Computed values

crystal; symmetry; case; functional; remark; result
HfC; Fm-3m; interstitial sodium atom (Na_i); PBEsol on r2SCAN geometries; not checked against measurements; E_sol(Na) vs. bulk Na 8.98 eV
TiSi; Pnma; indium-on-titanium substitution (In_Ti); optB86b-vdW on r2SCAN geometries; not checked against measurements; solution energy of In relative to bulk In and bulk Ti 4.15 eV
Zr; P63/mmc; Pd on Zr's site; RPBE on r2SCAN geometries; not checked against measurements; E_sol(Pd) vs. bulk Pd -0.60 eV
amorphous CaMgSi2O6 network; -; one Ar atom, at one cell's lowest site, centred 2.65 Å from the nearest atom of the undisturbed glass, closest contact Ar to Ca 2.78 Å; rev-vdW-DF2 on r2SCAN+rVV10 geometries; "not checked against measurements; a learned potential made the glass"; gas insertion energy E_ins (w.r.t. the free gas, negative for binding) 0.78 eV